{"formula": "RhAsTe", "sg": "P213", "measured": "RhAsTe (pyrite type, Pa-3): density = 8.66 g/cm³ (298 K, X-ray density)", "xc": "r2SCAN+rVV10", "density [g/cc]": 8.59, "energy relative to competing phases [meV atom⁻¹]": -44, "cohesive energy per atom [eV/atom]": 4.37}